First-principles data

[DD-PBE0 on HSE06 geometries] diamond cubic Si (space group Fd-3m), Pd on Si's site, charge -1, spin 1/2, about C1 symmetry (remark: not the lowest state that a search found; the ground state is unsure): net spin on all the Pd atoms = 0.20 electrons, net spin on all the Si atoms = 0.80 electrons